Simulation summary

| crystal | system | theory | remark | electric quadrupole interaction constant C_Q(⁶⁷Zn) [MHz] | η_Q |
|---|---|---|---|---|---|
| low-density a-InGaZnO4 (ρ = 5.53 g/cm³) | Zn atom (bonded to 4 O at 1.87 to 2.02 Å), quenched structure 1, no defects | r2SCAN meta-GGA | such values missed their lab check; a learned potential made the glass | -19.0 | 0.52 |